First-principles data

## Sn2Ge2Se2TeS (space group Pm)
rVV10 results
average bond length from Te to its 3 closest atoms: 2.989 Å
average bond length from S to its 3 closest atoms: 2.528 Å

## SnGeSb4Te2S6 (space group Cm)
rev-vdW-DF2 results
average bond length from Te to its 3 closest atoms: 2.921 Å
average bond length from S to its 3 closest atoms: 2.744 Å

## Bi2Sb2Se3Te2S (space group Pm)
PBE+D3(BJ) results
average bond length from Te to its 3 closest atoms: 2.993 Å
average bond length from S to its 3 closest atoms: 2.926 Å

## Sn2Te3Se (space group Cm)
PBE+D3(BJ) results
average bond length from Te to its 3 closest atoms: 3.011 Å